We ran MACE-MPA-0 (machine-learned potential) on CrMn2Ir3 (#38) and found that its lowest optical phonon at the zone centre (negative if imaginary) is 89.36 cm⁻¹.
When Zr2TaC2 (#15) is calculated with PET-OMat-S (machine-learned potential), the lowest optical phonon at the zone centre (negative if imaginary) is 124.8 cm⁻¹.
When Ga2TeSe (#156) is calculated with PET-OMat-S+D3(BJ) (machine-learned potential), the lowest optical phonon at the zone centre (negative if imaginary) is 20.02 cm⁻¹.
When α-tetrathiafulvalene (C6H4S4) (P21/c) (at 8 GPa) is calculated with r2SCAN+D3(BJ), the lowest optical phonon at the zone centre (negative if imaginary) is 65.96 cm⁻¹.
When CsRbAgBi (Ama2) is calculated with PET-MAD-S 1.6 (machine-learned potential), the lowest optical phonon at the zone centre (negative if imaginary) is 24.46 cm⁻¹.
We ran rVV10 on RhNi4 (#139) and found that its lowest optical phonon at the zone centre (negative if imaginary) is 112.2 cm⁻¹.
We ran PET-OMat-S (machine-learned potential) on Sr2YScAg4Zn4 (#12) and found that its lowest optical phonon at the zone centre (negative if imaginary) is 52.72 cm⁻¹.
When AgPO3 (R-3) is calculated with DFT (PBEsol), the lowest optical phonon at the zone centre (negative if imaginary) is 83.53 cm⁻¹.
We ran r2SCAN meta-GGA on Au3NO3Se (#161) and found that its lowest optical phonon at the zone centre (negative if imaginary) is 38.21 cm⁻¹.
We ran r2SCAN meta-GGA on HgCdSTe (R3m) and found that its lowest optical phonon at the zone centre (negative if imaginary) is 20.92 cm⁻¹.
When C6H2B2Cl2O4 (#2) (at 4 GPa) is calculated with r2SCAN+D3(BJ), the lowest optical phonon at the zone centre (negative if imaginary) is 96.32 cm⁻¹.
When MnIr2Al4 (#166) is calculated with HSE06 hybrid DFT, the lowest optical phonon at the zone centre (negative if imaginary) is 86.43 cm⁻¹.